{"formula": "SrGe0.125Si0.875O3", "sg": "C2/c, monoclinic", "case": "random mixed crystal", "xc": "HSE06 hybrid DFT", "calculated band gap with spin-orbit coupling [eV]": 6.15, "calculated least direct gap [eV]": 6.28, "calculated gap bowing [eV]": 1.16}
{"formula": "Sr3LaP3", "sg": "P213", "case": "(210) surface, ending in 2 Sr over P, from the bulk band edges", "xc": "HSE06 hybrid DFT", "ionization potential [eV]": 3.32}
{"formula": "InV2O6(010)", "sg": "C2, monoclinic", "case": "InO2-terminated, with V beneath, from the bulk band edges", "xc": "HSE06 hybrid DFT", "electron affinity [eV]": 4.42}
{"formula": "Cs2Li3I5(001)", "sg": "C2/m, monoclinic", "case": "terminated by half a layer of Li, with I beneath", "xc": "r2SCAN+rVV10", "tensile surface stress averaged over directions [N/m]": -0.1}
{"formula": "NiAs-type PtBi", "sg": "P63/mmc", "case": "(10-10) surface, ending in Bi over 2 Pt", "xc": "r2SCAN meta-GGA", "surface energy [J/m²]": 0.64}
{"formula": "Cu6Zn3Sn3Se4S8", "sg": "Cm, monoclinic", "case": "Al_Zn, lattice site 2a (0.18 0 0.84), growth environment most favourable for its incorporation", "xc": "r2SCAN with HSE06 band edges", "formation energy with Fermi level at valence band top (charge +1) [eV]": 0.07, "formation energy with Fermi level at valence band top (charge 0) [eV]": 0.98}
{"formula": "RhS2Br12", "sg": "R-3m", "xc": "r2SCAN+rVV10", "exfoliation energy [meV/Å²]": 10.4, "exfoliation energy [meV/atom]": 75, "layer states at Fermi level [per eV per atom]": 0.65, "layer work function [eV]": 6.69}
{"formula": "Ni0.875Mg0.125O", "sg": "Fm-3m", "case": "random alloy", "xc": "r2SCAN+U", "mixing energy [meV/atom]": -3.2, "interaction parameter [eV per shared site]": -0.058, "net spin moment [μB/atom]": 0.00, "density [g/cm³]": 6.38, "volume above Vegard's law [%]": -0.1}
{"formula": "palmierite-type Ba3Nb2O8", "sg": "R-3m", "case": "neutral O vacancy, site 6c at 0 0 0.32, O-rich", "xc": "r2SCAN meta-GGA", "defect formation energy [eV]": 5.76}
{"formula": "Sr2ZnBiP", "sg": "P21/m, monoclinic", "case": "C_P", "xc": "HSE06 hybrid DFT", "transition level above valence band (0/-1) [eV]": 0.13, "transition level below conduction band (0/-1) [eV]": 0.70}
{"formula": "chalcopyrite BeGeP2", "case": "P_i, at the defect's most favorable μ limit", "xc": "r2SCAN with HSE06 band edges", "formation energy with Fermi level at valence band top (charge +3) [eV]": 3.92, "formation energy with Fermi level at valence band top (charge +2) [eV]": 3.56, "formation energy with Fermi level at valence band top (charge +1) [eV]": 3.00, "formation energy with Fermi level at valence band top (charge 0) [eV]": 3.92, "formation energy with Fermi level at valence band top (charge -1) [eV]": 4.94}
{"formula": "FePtSbO6(0001)", "sg": "P-31c, trigonal", "case": "terminated by half a layer of Fe, with 3 O beneath", "xc": "r2SCAN+U", "calculated gap at face [eV]": 1.11}